Computed values

formula, system, method, remark, log10(k/s⁻¹) from the adsorbed state at 300 °C, log10(k/s⁻¹) from the adsorbed state at 400 °C
α-cristobalite SiO2(101) surface with a single-silanol density of 4.9 nm⁻², "reaction O-Mn(EtCp)* + H2O → O-Mn(OH)* + EtCpH (co-reactant's ligand exchange; following O-H* + Mn(EtCp)2 → O-Mn(EtCp)* + EtCpH; the grafted Mn is bonded to one O and one OH of the surface), cell cross-section 1.63 nm² parallel to the surface", transition-state theory on rev-vdW-DF2//r²SCAN+rVV10, r2SCAN+rVV10 missed its lab check on barriers; the products lie above the transition state, 8.0, 8.6